With DFT-LDA, we obtain for tetragonal Pt<sub>2</sub>IrCoSi<sub>2</sub> [P-4m2] (remark: doubtful: it includes the strain energy of another functional's geometry) a ΔE<sub>mix</sub> vs. P4/nmm CoPtSi and P4/nmm IrPtSi of -8.691 meV atom⁻¹.
With DFT-LDA, we obtain for tetragonal Pt<sub>4</sub>Ir<sub>3</sub>CoSi<sub>4</sub> [I-42m] (remark: doubtful: it includes the strain energy of another functional's geometry) a ΔE<sub>mix</sub> vs. P4/nmm CoPtSi and P4/nmm IrPtSi of 6.656 meV atom⁻¹.